Calculations on the (100) LaCoN3 surface (space group No. 2) (16.2 Å film) with DFT-PBEsol yield an EA of 2.6 eV.

Calculations on a N_i^{0} center in ScHf3Al8 (space group No. 156) (36-atom cell) with DFT-PBEsol yield a DOS within ~0.4 eV of E_F of 0.386 states/eV per atom.

With DFT (r2SCAN), we obtain for the (010) CsNa2H3 surface (space group No. 71) (9.5 Å film) a theoretical band gap E_g of 3.8 eV.

With hybrid DFT (HSE06), we obtain for a Bi_Te center (site 4 of 4) in NbMo2ReTe8 (space group No. 25) (1 in 32) a theoretical width of the largest electronic gap close to E_F of 0.670 eV and a theoretical highest occupied to lowest unoccupied eigenvalue gap of 0.000 eV.

Calculations on the (010) TiGeN2O surface (space group No. 9) (6.0 Å film) with DFT (r2SCAN) yield an ionization potential (IP) of 5.6 eV.

With hybrid DFT (HSE06), we obtain for an Y_La center in La2ScPd4Sb3 (space group No. 21) (1 in 6) an energy of substitution of 0.5 eV.

Calculations on a La_Fe^{0} center in LaFeCoB2 (space group No. 119) (25-atom cell) with HISS (remark: doubtful: the average over energy may be far from the value at the Fermi level itself, and can even change the other way) yield a DOS within ~0.4 eV of E_F of 0.266 states/eV per atom.

With DFT-PBEsol, we obtain for the (110) Au5AgZn4 surface (space group No. 123) (4.3 Å film) a workfunction of 4.6 eV.